Calculated properties

| formula | space group | theory | resistivity at 300 K [μΩ cm] |
|---|---|---|---|
| tetragonal Mo₃Nb₂Ta | P4mm | PBEsol | 5.5 |